First-principles data

β-Si<sub>3</sub>N<sub>4</sub>(0001) carrying NH<sub>2</sub> at 6.0 per nm² and NH at 6.0 per nm², with 0.7 NH<sub>2</sub> per nm² converted to F, 1.50 nm^2 surface supercell
functional: HSE06//r²SCAN+rVV10
highest occupied level of the slab's upper half (relative to vacuum): -5.17 eV
lowest unoccupied level of the slab's upper half (relative to vacuum): -0.65 eV

HCl/SnO<sub>2</sub>(110) (rutile, 1.6 molecules nm⁻² adsorbed on the clean surface), 1.29 nm^2 surface supercell
functional: HSE06//r²SCAN+rVV10
remark: sensitive to the slab's thickness
highest occupied level of the slab's upper half (relative to vacuum): -8.75 eV
lowest unoccupied level of the slab's upper half (relative to vacuum): -6.12 eV

OH-terminated amorphous SiO<sub>2</sub> (restructured, HF uptake of 0.7 molecules nm⁻²), 1.45 nm^2 surface supercell
functional: HSE06//r²SCAN+rVV10
remark: a rebuilt layer, which a real surface needn't reach; one patch of a glass that a learned potential made
highest occupied level of the slab's upper half (relative to vacuum): -9.35 eV
lowest unoccupied level of the slab's upper half (relative to vacuum): -1.77 eV

OH-terminated amorphous InGaZnO<sub>4</sub> (restructured, HCl uptake of 0.9 molecules nm⁻²), 1.16 nm^2 surface supercell
functional: r²SCAN+rVV10
remark: a rebuilt layer, which a real surface needn't reach; one patch of a glass that a learned potential made
highest occupied level of the slab's upper half (relative to vacuum): -6.74 eV
lowest unoccupied level of the slab's upper half (relative to vacuum): -4.66 eV

initially bare AlN(10-10), after adsorbing 2.2 F per nm², 0.93 nm² cell
functional: HSE06//r²SCAN+rVV10
highest occupied level of the slab's upper half (relative to vacuum): -7.49 eV
lowest unoccupied level of the slab's upper half (relative to vacuum): -5.29 eV

4H-SiC(0001), with one H on each top Si atom, after replacing 3.1 H per nm² by F, 0.98 nm^2 surface supercell
functional: HSE06//r²SCAN+rVV10
remark: on the hexagonally stacked one of this polytype's two terraces; r2SCAN+rVV10 missed its lab check on level shifts
highest occupied level of the slab's upper half (relative to vacuum): -7.36 eV
lowest unoccupied level of the slab's upper half (relative to vacuum): -3.73 eV

rearranged bare β-Ga<sub>2</sub>O<sub>3</sub>(010) after 2-for-1 replacement of oxygen by bromine (2.9 O replaced per nm²), 1.37 nm^2 surface supercell
functional: HSE06//r²SCAN+rVV10
remark: a rebuilt layer, which a real surface needn't reach
highest occupied level of the slab's upper half (relative to vacuum): -7.54 eV
lowest unoccupied level of the slab's upper half (relative to vacuum): -3.76 eV

Si<sub>0.5</sub>Ge<sub>0.5</sub>(100)-(2×1), one H per dimer atom, with 4.9 H per nm² then replaced by Br, 1.23 nm^2 surface supercell
functional: HSE06//r²SCAN+rVV10
remark: one random arrangement of the alloy; r2SCAN+rVV10 missed its lab check on level shifts
highest occupied level of the slab's upper half (relative to vacuum): -6.12 eV
lowest unoccupied level of the slab's upper half (relative to vacuum): -4.38 eV

rearranged model of F-containing a-HfO<sub>2</sub> with HF adsorbed at an areal density of 0.8 nm⁻², 1.20 nm^2 surface supercell
functional: r²SCAN+rVV10
remark: one patch of a glass that a learned potential made
highest occupied level of the slab's upper half (relative to vacuum): -7.43 eV
lowest unoccupied level of the slab's upper half (relative to vacuum): -3.13 eV

clean bixbyite In<sub>2</sub>O<sub>3</sub>(111), 1.78 nm^2 surface supercell
functional: r²SCAN+rVV10
highest occupied level of the slab's upper half (relative to vacuum): -6.50 eV
lowest unoccupied level of the slab's upper half (relative to vacuum): -5.09 eV

initially bare (100)-oriented MgO after a surface uptake of 0.7 × 10¹⁴ HCl/cm², 1.41 nm^2 surface supercell
functional: HSE06//r²SCAN+rVV10
highest occupied level of the slab's upper half (relative to vacuum): -6.98 eV
lowest unoccupied level of the slab's upper half (relative to vacuum): -1.53 eV

hydroxylated wz-ZnO(0001) with a bridging OH density of 5.6 nm⁻², after 0.9 nm⁻² of the OH were replaced by Cl, 1.08 nm^2 surface supercell
functional: r²SCAN+rVV10
remark: a rebuilt layer, which a real surface needn't reach; the polar slab has an unscreened field
highest occupied level of the slab's upper half (relative to vacuum): -4.97 eV
lowest unoccupied level of the slab's upper half (relative to vacuum): -3.36 eV

initially bare Ge(100), with buckled dimers (p(2×2)), after adsorbing 3.1 Br per nm², 1.28 nm² cell
functional: r²SCAN+rVV10
remark: this method missed its lab check on level shifts
highest occupied level of the slab's upper half (relative to vacuum): -5.75 eV
lowest unoccupied level of the slab's upper half (relative to vacuum): -5.02 eV

chlorine-modified Y<sub>2</sub>O<sub>3</sub>(111) (bixbyite, bare starting surface, 0.5 substitutions/nm², each replacing one O with 2 Cl), 1.94 nm^2 surface supercell
functional: r²SCAN+rVV10
highest occupied level of the slab's upper half (relative to vacuum): -6.13 eV
lowest unoccupied level of the slab's upper half (relative to vacuum): -2.25 eV

hydroxylated α-Al<sub>2</sub>O<sub>3</sub>(0001) with 15.3 bridging OH/nm², after adsorption of 2.9 HCl/nm², 1.37 nm^2 surface supercell
functional: HSE06//r²SCAN+rVV10
highest occupied level of the slab's upper half (relative to vacuum): -8.46 eV
lowest unoccupied level of the slab's upper half (relative to vacuum): -1.90 eV

Si(110), with one H on each top Si atom, after replacing 0.8 H per nm² by F, 1.25 nm² cell
functional: r²SCAN+rVV10
remark: this method missed its lab check on level shifts
highest occupied level of the slab's upper half (relative to vacuum): -4.96 eV
lowest unoccupied level of the slab's upper half (relative to vacuum): -3.73 eV

HF/α-MoO<sub>3</sub>(010) adsorption system (5.4 molecules nm⁻², initially clean surface), 1.29 nm^2 surface supercell
functional: HSE06//r²SCAN+rVV10
remark: a rebuilt layer, which a real surface needn't reach; the slab may be too thin
highest occupied level of the slab's upper half (relative to vacuum): -9.03 eV
lowest unoccupied level of the slab's upper half (relative to vacuum): -5.74 eV

(0001)-oriented GaN with NH<sub>2</sub> (θ = 0.75) and NH<sub>3</sub> (θ = 0.25) on separate top Ga atoms, after F-for-NH<sub>2</sub> substitution at an areal density of 1.0 × 10¹⁴ cm⁻², 1.05 nm^2 surface supercell
functional: HSE06//r²SCAN+rVV10
remark: the polar slab has an unscreened field
highest occupied level of the slab's upper half (relative to vacuum): -6.04 eV
lowest unoccupied level of the slab's upper half (relative to vacuum): -1.80 eV

clean monoclinic ZrO<sub>2</sub>(-111) surface after O-to-S exchange at 6.8 sites per nm², 1.33 nm^2 surface supercell
functional: HSE06//r²SCAN+rVV10
highest occupied level of the slab's upper half (relative to vacuum): -7.33 eV
lowest unoccupied level of the slab's upper half (relative to vacuum): -4.21 eV